Computed values

We ran PBEsol on GaKCs2Cl6 in F-43m (remark: doubtful: the cell and its end members may not have kept one structure) and found that its excess enthalpy over a mechanical mixture of Fm-3m Cs3GaCl6 and Fm-3m K3GaCl6 is 33.10 meV per atom.

We ran MACE-MPA-0 (machine-learned potential) on Ni2CoFe2 in Imm2 and found that its bulk modulus B0 is 174 GPa.

We ran WC on the (11-20) surface of Si3C in R3m (9.9 Å film) and found that its work function is 4.7 eV.

When a substitutional boron impurity at the silicon site (site 4 of 4) in ordered Si0.5Ge0.5 in P3m1 (site fraction 1/16) is calculated with LDA, the computed energy gap between occupied and unoccupied states is 0.000 eV.

When PtKRbCl6 in F-43m is calculated with PBE, the electron effective mass m* is 0.68 mₑ.

When WGeSi in Cmmm is calculated with PET-MAD-S 1.6 (machine-learned potential), the bulk modulus B0 is 190 GPa.

We ran PBEsol+D3(BJ) on a two-dimensional crystal of ordered Mg0.5Zn0.5I2 in P2/m (1-layer slab) and found that its hole effective mass (harmonic mean over directions) is 0.503 mₑ.

When Ti2PbCaO6 in I-42m is calculated with PBE, the formation energy is -2.7 eV per atom.